DFT results

## PdPtFeMn (Pmmm, no. 47)
WC results
remark: not the ground state
net magnetization: 1.87 μB per atom

## WTa (Cmmm, no. 65)
RPBE results
density of states within about 0.2 eV of the Fermi energy: 0.767 states/eV per atom
mean Fermi velocity ⟨vF⟩: 6.244 10⁵ m/s

## BC2N (P2221), -1.6% biaxial strain in the (010) plane
PET-MAD-S 1.6 (machine-learned potential) results
ΔE vs. the undeformed cell: 8.791 meV per atom
average in-plane stress (tensile positive): -15.46 GPa

## Nb₃S₄Se₂, 2D form
PBEsol results
mean nearest-neighbour distance: 2.479 angstrom
vertical distance between the top and bottom atoms: 3.308 angstrom
a: 3.343 angstrom
lattice parameter b: 17.36 angstrom
mean Nb-site bond distance (CN = 6): 2.503 angstrom

## GaCaSiH (P3m1, no. 156), constrained to the CaGaGeH lattice
r2SCAN results
orientationally averaged effective hole mass (harmonic average): 0.383 mₑ

## NaCl-type zirconium monoarsenide, +1.5% biaxial strain in (001), no Poisson relaxation
PW91 results
density of states within about 0.2 eV of the Fermi energy: 0.544 states/eV per atom
mean Fermi velocity ⟨vF⟩: 6.864 10⁵ m/s

## AuSbAsBr (P3m1), at 2 GPa
r2SCAN+rVV10 results
density of states within about 0.4 eV of the Fermi energy: 0.414 states/eV per atom

## MgZnSiO4 (I212121)
HSE06@PBE results
computed Eg (direct): 5.406 eV

## Zn₂Pt (Fm3̄m, no. 225)
LDA results
remark: doubtful: it includes the strain energy of another functional's geometry
heat of formation: -0.25 eV atom⁻¹

## ilmenite CdSnO3 (R-3), +3% biaxial strain in the (10-10) plane, other dimensions held
MACE-MPA-0+D3(BJ) (machine-learned potential) results
ΔE vs. the undeformed cell: 20.40 meV per atom
average in-plane stress (tensile positive): 7.678 GPa

## MnSe₂O₆ (P2₁/c, no. 14)
r2SCAN results
volume per atom: 13.9 A^3/atom

## NiScP (Pnma, no. 62)
PBE results
heat of formation: -1.21 eV atom⁻¹